## (100) CaPt3Si surface [No. 107], slab thickness = 6.0 Å
DFT-PBEsol results
work function: 4.21 eV